First-principles data

With ωB97M-V//ωB97X-D3(BJ), we obtain for the gas-phase dissociative ionization e⁻ + Ir(acac)(chd) → Ir(acac) + chd⁺ + 2 e⁻ (acac: acetylacetonato, chd: 1,3-cyclohexadiene) (remark: not checked against measurements) a thermochemical threshold energy at 0 K of 12.15 eV.
With RPBE//rev-vdW-DF2, we obtain for *SiCl2F → *SiCl2 + *F on NiSi2(111) (Si-terminated) (remark: not checked against measurements) a reaction energy (each species adsorbed separately) of 0.14 eV.
Calculations on the boron–fluorine complex (B(Ga)–F(N)) in wurtzite gallium mononitride (charge +2, atom: N with 1 B at 1.52 Å and 3 Ga at 2.03 to 2.04 Å, 1.5 Å from the defect) with PBEsol ΔSCF on r2SCAN geometries (remark: such values missed their lab check) yield a core-level N 1s binding-energy shift (relative to the perfect crystal) of 1.20 eV.
With PBEsol, we obtain for wurtzite AlN with Zn on 6.25% of the cation sites and compensating vacancies on 2.08% of the N sites (stress-free, one quasi-random Al45Zn3N47 cell, single domain) (remark: not checked against measurements) a piezoelectric constant e33 of 1.64 C/m², a piezoelectric constant e31 of -0.59 C/m², a piezoelectric constant e15 of -0.35 C/m² and a piezoelectric constant e31,f of a clamped film of -1.12 C/m².